Calculated properties

| Formula | Space group | System | Theory | Remark | Result |
|---|---|---|---|---|---|
| monoclinic RuPS | P2<sub>1</sub>/c | Vac<sub>P</sub> | r²SCAN with HSE06 band edges | further charges may be stable | no. of unpaired e⁻ (charge 0) 1; no. of unpaired e⁻ (charge -1) 0.00 |
| triclinic CaGd<sub>4</sub>O<sub>7</sub> | P-1 | neutral Vac<sub>Ca</sub>, site 2i at 0.11 0.33 0.06, Ca-rich | r2SCAN | - | formation energy 9.22 eV |